Compound	Symmetry	Functional	Net moment [μB/atom]
HfZr5C5	C2/m	r²SCAN	0.00
Ni2ZrGe	P21/c, monoclinic	r²SCAN	0.00